Simulation summary

rhombohedral GeIr2Sr (R-3m) by r²SCAN -> energy of formation -0.32 eV per atom
K3Cu3As2 (R-3m) by r²SCAN+rVV10 -> volume 23.8 Å³ per atom
monoclinic AsISe (P2_1/c) by HSE -> computed band gap 2.12 eV
orthorhombic CLu2N2O4Si (Pnma) by r²SCAN -> net moment 0.00 μB per atom
rhombohedral AsCa2Cl (R-3m) by DD-RSH-CAM with spin-orbit coupling -> computed excess of the least direct gap over the band gap by DD-RSH-CAM 0.00 eV
Cd2P2Se6 (R-3) by HSE06+D3 -> computed least direct gap 2.54 eV, density 5.39 g/cm³, energy above competing phases -93 meV/atom [experiment: density = 5.12 g/cm³ (rhombohedral, experimental density)]
tetragonal Ir2KSi2 (I4/mmm) by r²SCAN -> density 8.60 g/cm³, energy above competing phases 42 meV/atom, cohesive energy 5.44 eV/atom, states at Fermi level 0.40 per eV per atom
orthorhombic AlHS2 (Pmn2_1) by r²SCAN -> volume 19.5 Å³ per atom
monoclinic Cu3O4V (Cm) by r²SCAN -> net moment 0.00 μB per atom
monoclinic Ca5MgP4 (Pm) by r²SCAN+rVV10 (remark: without LO-TO splitting) -> top optical phonon 370 cm⁻¹
Cu2HgBr2 (I4/mmm) by HSE06+D3 -> volume 24.2 Å³ per atom
α-GaLiO2 by PBEsol, harmonic -> lowest optical phonon at Γ (negative if imaginary) by PBEsol 208 cm⁻¹, highest phonon at Γ without the LO shift by PBEsol 567 cm⁻¹, lowest phonon among the waves that double the cell (negative if imaginary) by PBEsol 74 cm⁻¹, most imaginary phonon (negative, or 0 if there is none) by PBEsol 0 cm⁻¹, top of the phonon spectrum by PBEsol 653 cm⁻¹, mean phonon frequency by PBEsol 357 cm⁻¹
Sr2ThS3 (C2/m) by r²SCAN -> width of the clear window above the lowest plasmon 0.00 eV, width of the hyperbolic range of photon energy 0.00 eV, chroma C* 10, lightness L* 44, redness a* -8, yellowness b* -6
cubic CHgSc3 (Pm-3m) by r²SCAN -> width of the hyperbolic range of photon energy 0.00 eV, chroma C* 9, lightness L* 74, redness a* -3, yellowness b* -8, least plasma energy over polarisations 2.51 eV
D03 Fe3Si by r²SCAN -> spin polarisation of the current 53 %, lowest plasma frequency of any direction 6.29 eV, highest plasma frequency of any direction 6.29 eV, resistivity times mean free path 7.0 10⁻¹⁶ Ω m², resistivity times mean free path, along the best axis 7.0 10⁻¹⁶ Ω m², resistivity times mean free path, along the worst axis 7.0 10⁻¹⁶ Ω m²
LiIrAuIn4 (P4/mmm) by GGA-PBEsol -> phonon-limited resistivity at 300 K along the best direction 13.61 μΩ cm, ratio of the highest to the lowest resistivity by direction 1.15, phonon-limited resistivity at 77 K by Ziman's formula 3.04 μΩ cm, rise of the phonon-limited resistivity with temperature at 300 K 0.34 % per K, Drude lifetime of the electrons at 300 K 8.7 fs, plasma energy in PBEsol 6.30 eV
L21 AlCo2Ti by r²SCAN -> volume 12.3 Å³ per atom
hexagonal AuO2Sc (P6_3/mmc) by r²SCAN -> net moment 0.00 μB per atom
rhombohedral Br2ClRb (R3m) by r²SCAN+rVV10 -> energy of formation -1.15 eV per atom
rhombohedral C3Cr2N6 (R-3c) by HSE -> computed band gap 3.00 eV
monoclinic BiBr5Si (P2_1/m) by r²SCAN+D4 -> volume 37.0 Å³ per atom
tetragonal Br4Rb2Se (P4/mmm) by HSE -> computed least direct gap 2.47 eV
orthorhombic Be2S3Zn (Pmn2_1) by r²SCAN -> density 3.10 g/cm³, energy above competing phases 28 meV/atom, cohesive energy 4.10 eV/atom
RbFeH3 (P63/mmc) by r²SCAN, from the Fermi surface -> mean plasma frequency 2.90 eV